Computed values

When a lead atom occupying a silicon lattice site in 4H-CSi (4H structure, h site of the Si sublattice, 1 × 10^20 charge-neutral defects per cm³) is calculated with r2SCAN + T-matrix and Boltzmann transport (remark: this method missed its lab check), the lattice thermal conductivity perpendicular to the c axis at room temperature is 143 W/(m·K) and the κL ∥ c at room temperature is 125 W/(m·K).
We ran r2SCAN+rVV10 on the polar Pca2₁ phase of ZrO2 with 6.25 cat.% Gd and 6.25 cat.% Nb (unstressed, disorder represented by a single Zr28Gd2Nb2O64 quasirandom cell) and found that its mean Z* of Gd is 4.09 e, its mean Z* of Zr is 5.40 e, its mean Z* of Nb is 6.27 e and its mean Z* of O is -2.68 e.